Calculated properties

We ran r²SCAN on PBEsol geometries on randomly placed B atoms on Si sites in NiSi (space group Pnma) (6.2 per 100 lattice sites, or 12% of the Si sites) (remark: a cell changed shape, which a film might not allow) and found that its rough proportion of the projected density of states (PDOS) at the Fermi energy due to nickel is 81 %, its rough proportion of the projected density of states (PDOS) at the Fermi energy due to silicon is 16 % and its rough proportion of the projected density of states (PDOS) at the Fermi energy due to boron is 3 %.
When amorphous Ta<sub>30</sub>Al<sub>45</sub>C<sub>25</sub> (a-Ta<sub>30</sub>Al<sub>45</sub>C<sub>25</sub>) (generated by melt quenching) is calculated with r²SCAN on PBEsol geometries (remark: some light atoms bonded to each other; a learned potential made the glass), the approx. PDOS_Ta(E<sub>F</sub>)/ΣPDOS(E<sub>F</sub>) is 79 %, the approx. PDOS_Al(E<sub>F</sub>)/ΣPDOS(E<sub>F</sub>) is 12 % and the approx. PDOS_C(E<sub>F</sub>)/ΣPDOS(E<sub>F</sub>) is 9 %.